Calculated properties

[PBE] rock-salt CdSe, (110) face, 4.0 Å film: CBM depth below vacuum = 4.19 eV [expt.: CdSe (wurtzite, P63mc): electron affinity = 4.95 eV (300 K)]
[rev-vdW-DF2] α-PbO in P4/nmm, sheet, 1 layer: average electron effective mass = 0.43 m_e
[PBEsol] BeF2 in P6222, (10-11) surface, 6.6 Å film: CBM depth below vacuum = 2.64 eV
[LDA (VWN)+SOC] In2Te3 in R-3m, sheet, 3 layers: D(E) averaged from about 0.2 eV below to about 0.2 eV above EF = 0.345 states/eV per atom